Crystal  Symmetry  System  Functional  Remark  Result
Pd2Sn4Sb  R-3m  Co substituting for Pd, 1 in 8  HSE06 hybrid DFT  -  density of electronic states g(E) within roughly 0.4 eV on either side of the Fermi level 0.427 states/eV per atom
BaRh2In9  P6/mmm  Pd substituting for Rh (PdRh), sublattice concentration 1/4  r2SCAN+SOC  -  density of electronic states g(E) within roughly 0.4 eV on either side of the Fermi level 0.308 states/eV per atom
Co2AuSn  Pmmm  In substituting for Au (InAu), doped with 25% indium and biaxially strained by +1% in the (100) plane (tetragonal {110})  HSE06 hybrid DFT  doubtful: the cell isn't fully relaxed  density of electronic states g(E) within roughly 0.4 eV on either side of the Fermi level 0.275 states/eV per atom; spin polarisation near the Fermi level -14.34 %; total magnetization of the cell 14.93 μB; max. atomic spin moment ms 1.961 μB
Co2AuSi4  R-3m  Cd substituting for Au (CdAu), sublattice concentration 1/4  vdW-DF3-opt2  -  density of electronic states g(E) within roughly 0.4 eV on either side of the Fermi level 0.369 states/eV per atom
Zr6AuAg  I4/mmm  neutral vacancy on the Au sublattice (VAu), 32 atoms/cell  r2SCAN+SOC  -  density of electronic states g(E) within roughly 0.4 eV on either side of the Fermi level 0.836 states/eV per atom
Ti4InSiC2  P-6m2  -  DFT-LDA  -  density of electronic states g(E) within roughly 0.4 eV on either side of the Fermi level 0.400 states/eV per atom
Fe2CoGe  F-43m  -  LDA+SOC  -  density of electronic states g(E) within roughly 0.4 eV on either side of the Fermi level 0.830 states/eV per atom; max. atomic spin moment ms 2.568 μB; largest single-atom μ_orb (magnitude) 0.058 μB
Cu3Sn  P6_3/mmc  -  AM05  -  density of electronic states g(E) within roughly 0.4 eV on either side of the Fermi level 0.279 states/eV per atom
CaYIn6  P4/mmm  Hf substituting for Y (HfY), sublattice concentration 1/4  HISS  -  density of electronic states g(E) within roughly 0.4 eV on either side of the Fermi level 0.380 states/eV per atom
TiMo5IrAg  Pmm2  Au substituting for Ag, 1 in 4  r2SCAN+rVV10+SOC  -  density of electronic states g(E) within roughly 0.4 eV on either side of the Fermi level 0.924 states/eV per atom
Hf7TiIr4  Cm  two solute atoms near each other  HSE06 hybrid DFT  -  density of electronic states g(E) within roughly 0.4 eV on either side of the Fermi level 0.272 states/eV per atom
cubic Mo4GaS8  -  Se substituting for S (SeS) (3-fold site), x_Se = 12.5%  BLYP  doubtful: the cells may differ in a second way, such as a distortion that only some of them made, so their differences needn't come from the stated change  density of electronic states g(E) within roughly 0.4 eV on either side of the Fermi level 0.513 states/eV per atom